Simulation summary

Crystal; Symmetry; System; Method; Remark; Result
HfSiO4; I41/amd; Ti on Hf's site next to a vacancy of Hf, charge -2, atom: O with 1 O at 1.49 Å and 1 Si at 1.70 Å, 1.8 Å from the defect; PBEsol ΔSCF on r²SCAN geometries; "such values missed their lab check; less sure, as charge may have moved towards the hole"; core-level O 1s binding-energy shift (relative to the perfect crystal) 1.12 eV
reaction Ru(chd)(CO)3* → Ru(CO)3* + chd* on Ru(10-15) precovered with 5.9 CO per nm²; -; 1.69 nm² cell, chd: 1,3-cyclohexadiene; rev-vdW-DF2; "this method missed its lab check on clean surfaces' barriers; the barrier may be far too high, as the path may not begin at the reactant's lowest pose; the clean surface was searched harder than the layer; it binds differently on the clean surface; DFT didn't follow the whole path; the clean surface's value is doubtful"; energy of the transition state less that on the clean surface, both relative to the gas 0.65 eV
CuAl2; I4/mcm; random distribution of Mg on the Al sublattice, 6.2 per 100 lattice sites, or 9% of the Al sites, atoms at rest, averaged over directions; LDA + Kubo-Greenwood on PBEsol geometries; -; "residual resistivity 11.0 μΩ cm; residual resistivity per defect concentration 1.8 μΩ cm per % of sites"
diffusion of the interstitial N along the (114)[1-10] symmetric tilt grain boundary in C11b MoSi2; -; -; DFT (PBEsol); not checked against measurements; segregation energy from the same defect in bulk MoSi2 (negative if bound) -2.23 eV
α-AlF3 (01-12) surface with one additional AlF3 unit on it; -; reaction Al* + 3 F* + 3 Htfac(g) → Al(tfac)3(g) + 3 HF(g) (tfac = trifluoroacetylacetonate) at the added Al atom (originally bonded to 5 F), 1.92 nm² cell; ωB97M-V//r²SCAN+rVV10; r2SCAN+rVV10 missed its lab check on which materials etch; overall reaction energy per atom removed 1.82 eV
aqueous equilibrium [HfF3(OH)(H2O)2] + HF + H2O ⇌ [HfF4(H2O)4]; -; -; r²SCAN-D4/SMD//B3LYP-D4 with no outer waters; not checked against measurements, and ωB97M-V/SMD's mean absolute error on binding constants is 9.3 log units; log10 of the equilibrium constant at 25 °C 6.5
diffusion of the pair of substitutional Al and a vacancy on Ti sites along the (011) twin boundary in C54 TiSi2; -; with a the shortest axis and c the longest; r2SCAN meta-GGA; "not checked against measurements; a path might leave an antisite behind"; "migration barrier (along [100]) 4.03 eV; migration barrier in the easiest direction minus the bulk's -0.91 eV; migration barrier in the easiest direction minus the bulk's, plus the segregation energy -1.92 eV"
CH3CH(CH3)NCHCH adsorbed on the (10-11) facet of Ni2Al3 with Al as the terminating layer; -; -; RPBE//rev-vdW-DF2; the same calculation in rev-vdW-DF2 missed its lab check; formation energy (against CH4(g), NH3(g) and H2(g)) 4.38 eV
bare anatase TiO2(101); -; Cl atom (bonded to Ti of the surface) of reacted SiHCl3 (split into Cl2HSi (on O and Ti) and Cl (on Ti)), coverage 0.86 per nm²; HSE06 ΔSCF on r²SCAN+rVV10 geometries; "not checked against measurements; other products may be lower"; core-level Cl 2p3/2 binding-energy shift (relative to Cl bonded to Si in gaseous SiHCl3) -3.32 eV
gas-phase reaction MoOCl4 + SiF(OH)(OSiH3)2 → Mo(OSiF(OSiH3)2)(OH)Cl4; -; "second reactant: a molecular model of a silanol beside a fluoride; surface modeled: silica"; ωB97M-V//ωB97X-D3(BJ); not checked against measurements; "reaction enthalpy at 298 K 34.4 kJ/mol; Gibbs energy of reaction at 100 °C and 1 bar 113.2 kJ/mol; Gibbs energy of reaction at 200 °C and 1 bar 134.1 kJ/mol; Gibbs energy of reaction at 300 °C and 1 bar 154.8 kJ/mol; Gibbs energy of reaction at 400 °C and 1 bar 175.3 kJ/mol"
tetragonal SrTiO3; -; Al on the Ti site (AlTi), net spin 2 μB at charge +1 and 1 μB at charge 0; HISS + one-dimensional multiphonon theory with HSE06 coupling; "one charge is never the lowest (negative U); depends on the cell's size; may include a distortion of the host itself; from an extrapolated curve; other routes probably dominate; such values missed their lab check badly, and real capture can be far faster"; direct multiphonon capture cross-section at 300 K (electron capture at charge +1) 1.1e-22 cm²
attack of H3PO4 in water that splits the In–O bond of the anionic indium silicate model cluster [In(OH)3–OSi(OH)3]⁻; -; 3 further explicit waters, etchant at 1 mol/L, a path on which the metal first binds the new group; LC-ωPBE-D3(BJ)/SMD//B3LYP-D4; "this method missed its lab check; in ωB97M-V/SMD it lies below a neighboring minimum, so is no barrier from that side; includes the metal's uptake of water; the metal may hold too few waters; forms with a further bridge, which can be much lower, were left out"; Gibbs energy of the second transition state relative to the separated reactants (H transfer, 25 °C) -61.0 kJ/mol
NiSi; Pnma; MnP-type structure, axes b < a < c, in uniaxial strain normal to (001), lateral lattice held; RPBE; "not well converged with the k-mesh, so an early peak may not be real; past the first instability in r2SCAN"; "true tensile stress (at 30% tensile strain) 25.0 GPa; true tensile stress (at 31.8% tensile strain) 25.4 GPa; true tensile stress (at 33% tensile strain) 25.4 GPa; true tensile stress (at 33.8% tensile strain) 24.9 GPa; true tensile stress (at 34.5% tensile strain) 23.4 GPa; true tensile stress (at 36% tensile strain) 10.4 GPa"
vapor-phase conversion of BBr(CH2CH3)2 and Zn(C2H5)2 into B(CH2CH3)3 and Zn(C2H5)Br by exchange of ligands; -; -; transition-state theory with Eckart tunneling on ωB97M-V//ωB97X-D3(BJ); "not checked against measurements; overstated, as the saddle lies below the reactants"; "log10 of the rate constant in cm³ molecule⁻¹ s⁻¹ (100 °C, high-pressure limit) -16.7; log10 of the rate constant in cm³ molecule⁻¹ s⁻¹ (200 °C, high-pressure limit) -16.6; log10 of the rate constant in cm³ molecule⁻¹ s⁻¹ (300 °C, high-pressure limit) -16.5; log10 of the rate constant in cm³ molecule⁻¹ s⁻¹ (400 °C, high-pressure limit) -16.5"
bare monoclinic ZrO2(-111); -; "band of the Zr-O stretch of O bonded to Mo and Zr (mixed with the Mo-O stretch of O bonded to Mo and three Zr; Mo-Cl stretch of Cl bonded to Mo; one mode per cell) at the reacting site after the step MoO2Cl2 → MoO2Cl* + Cl*, 1.3 nm² cell"; r²SCAN+rVV10; the product may have lower forms; "mean length of the stretching bonds 2.323 Å; Cartesian force constant between the bond's two atoms (along the bond) 0.2 eV/Å²; share of the named motion in the band 23 %"
the gas-phase dissociative ionization e⁻ + Y(NH2)(OiPr)2 → Y(NH2)(OiPr) + OiPr⁺ (rearranged) + 2 e⁻; -; -; PBE0-D3(BJ)//ωB97X-D3(BJ); not checked against measurements; thermochemical threshold energy at 0 K 10.32 eV
insertion channel of the gas-phase GeH2 + SnCl2 reaction leading to Sn(GeH2Cl)Cl; -; -; CCSD(T)//ωB97X-D3(BJ); the bond is only partly broken in the product; reaction enthalpy at 298 K -141.1 kJ/mol
OH-terminated α-cristobalite SiO2(101), 4.9 single SiOH/nm²; -; "reaction O-Ta(NMe2)4* + OH → O-Ta(NMe2)3(OH)* + NMe2 (ligand's substitution by a radical; following O-H* + Ta(NMe2)5 → O-Ta(NMe2)4* + HNMe2; the grafted Ta is bonded to one O of the surface), 1.63 nm² cell"; rev-vdW-DF2//r²SCAN+rVV10; not checked against measurements; "reaction energy (from the separated reactants to the separated products) -1.76 eV; reaction energy (from the separated reactants to the adsorbed products, before desorption) -1.99 eV; desorption energy of the gaseous product 0.23 eV"
NH2O⁻-induced rupture of the Si–Si bond in the model silicon cluster SiH3-SiH3 in water; -; 3 further explicit waters, etchant at 1 mol/L, associative path; ωB97M-V/C-PCM//B3LYP-D4; "this method missed its lab check; the change with temperature is unreliable"; log10 of the Eyring rate per bond in s⁻¹ (80 °C, 1 mol/L of etchant) 6.8
amorphous-phase In2O3; -; "O atom (bonded to 4 In; to 3 In without the defect; 3.76 Å from the defect) at interstitial H (charge -1; as a hydroxyl; nearest metals In at 2.5 Å, In at 2.6 Å, In at 2.7 Å, In at 2.8 Å and In at 2.9 Å)"; r2SCAN meta-GGA; "not checked against measurements; a learned potential made the glass; it may ionize in a larger cell; metals trap two of the electrons, and in HSE06 such forms are almost never as stable as charge +1; includes a lasting rearrangement of the glass; without the cell's charged background, about 0.2 eV higher per unit of positive charge; with the core hole its sign may differ"; "initial-state O 1s binding-energy shift (relative to its element's mean in the defect-free film) 0.24 eV; initial-state O 1s binding-energy shift (relative to the same atom without the defect) 0.44 eV"
low-density a-InGaZnO4 (ρ = 5.24 g/cm³); -; "Ga atom (bonded to 4 O; 3.78 Å from the defect) at an O vacancy with one H 3.1 Å away (charge -1; as H on metal; the missing O was bonded to 1 In, 2 Ga and 1 Zn; the metals nearest to the vacant site are Zn at 1.6 Å, In at 2.0 Å, Ga at 2.3 Å, In at 3.2 Å and Ga at 3.4 Å)"; r2SCAN meta-GGA; "not checked against measurements; a learned potential made the glass; it may ionize in a larger cell; metals trap two of the electrons, and in HSE06 such forms are almost never as stable as charge +1; without the cell's charged background, about 0.2 eV higher per unit of positive charge; with the core hole its sign may differ"; "initial-state Ga 1s binding-energy shift (relative to its element's mean in the defect-free film) -0.03 eV; initial-state Ga 1s binding-energy shift (relative to the same atom without the defect) -0.01 eV"
Nb at the Σ11 (113)[1-10] symmetric tilt grain boundary in fcc Ir; -; one solute atom per 0.86 nm²; RPBE; only its sign in r2SCAN was checked against measurements; Rice-Wang change in the work of separation per solute atom (negative if embrittling) (solute left where the cleavage finds it) 0.51 eV
bare Mo(110) surface; -; band of the symmetric C-H stretch of CH3 bonded to N (one mode per cell) at the reacting site after the step NMe2* → NMe* + CH3* (earlier: NMe2 is adsorbed alone), 1.1 nm² cell; rev-vdW-DF2; "not checked against measurements; the product may have lower forms"; infrared intensity (per cell, field normal to the surface) 22 km/mol
Zr3Al; Pm-3m; random distribution of zirconium vacancies, 5.8 per 100 lattice sites, or 8% of the Zr sites; DFT (PBEsol); -; "typical distance from Al to the nearest Al 4.16 Å; typical distance from Al to the nearest Zr 2.97 Å; typical distance from Zr to the nearest Zr 2.97 Å"
bare monoclinic HfO2(001) substrate; -; ordered monolayer of the thiol C6H5F9S (R-SH → RS* + H*, R = 1H,1H,2H,2H-perfluorohexyl, H* on a surface anion), 3.79 molecules per nm², 1 per cell; r²SCAN+rVV10 on rev-vdW-DF2 geometries; "not checked against measurements; the surface may rebuild to a lower form"; reaction energy per molecule (from the uncoated surface and the gas, negative if favourable) -2.29 eV
vapor-phase conversion of SiHI2CH3 and Al(CH3)3 into SiI2(CH3)2 and AlH(CH3)2 by exchange of ligands; -; -; ωB97X-D3(BJ); -; "activation entropy at 298 K and 1 bar (from separated reactants, singlet path) -197.5 J/(mol K); zero-point contribution to the activation enthalpy (from separated reactants, singlet path) 10.0 kJ/mol"
ZrN; Fm-3m; B migration by the interstitial mechanism, at rest B takes a site of N and pushes that atom out, at the highest saddle for diffusion in three dimensions, B next to 1 N; r2SCAN meta-GGA; -; "shortest B-N distance 1.45 Å; distance of B from the nearest ideal N site 1.54 Å; length of B's hop 0.52 Å"
HfSi2; Cmcm; (100) surface, C49 structure, axes c < a < b, 16.5 Å slab, relaxed in the 1×1 cell, a cut that shares one atomic plane's atoms between the two sides, with 1 Hf and 1 Si per cell outermost on one side and 1 Hf and 3 Si per cell on the other; r2SCAN meta-GGA; r2SCAN probably overstates the clean faces' magnetism; "work function (on the side cut with 1 Hf and 1 Si per cell outermost) 4.60 eV; work function (on the side cut with 1 Hf and 3 Si per cell outermost) 4.21 eV"
(110) surface of MgF2; -; reaction Mg(NH2)* + F* + NH3(g) → Mg(NH2)2* + HF(g) at a top Mg atom (originally bonded to 5 F), 1.58 nm² cell; RPBE//r²SCAN+rVV10; "not checked against measurements; a state may be metastable"; reaction energy of the ligand's uptake 2.00 eV
Ta2C; P-3m1; N hopping between interstitial positions, in the slowest direction, along [001]; RPBE + harmonic transition-state theory on rescaled r²SCAN geometries and vibrations; "not checked against measurements; one saddle of the network is mostly a move of host atoms, with an assumed prefactor"; "log10 of the diffusivity in m²/s (100 °C) -54.2; log10 of the diffusivity in m²/s (400 °C) -32.5; log10 of the diffusivity in m²/s (800 °C) -22.4; activation energy of diffusion (Arrhenius slope at 400 °C) 3.62 eV; log10 of the diffusion prefactor D0 in m²/s (400 °C) -5.4"
polar-oriented Al0.25Ga0.75N with Si3N4 overlayers; -; "Al atom (bonded to 4 N at 1.88 to 1.96 Å; 1.9 Å from the defect's centre; 1.3 Å into the Al0.25Ga0.75N from the interface at the N face (000-1) of Al0.25Ga0.75N) at an N dangling bond (backed by two Al and one Ga) (charge 0; spin moment 1 μB; 1.0 Å into the Al0.25Ga0.75N from the interface at the N face (000-1) of Al0.25Ga0.75N) in a stack"; HSE06 hybrid DFT; one small model of the interface; intrinsic-atomic-orbital (IAO) charge of Al (ground state) 1.11 e
aqueous species Au(SO4)(OH)²⁻; -; "linear, singlet, ligand bound by 1 sulfuryl O; ligand, in any protonation state: sulfate"; B3LYP-D4/C-PCM with no outer waters; -; "O-H bond length of the most positive H 0.969 Å; zero-point energy 75.4 kJ/mol; coordination number of Au 2"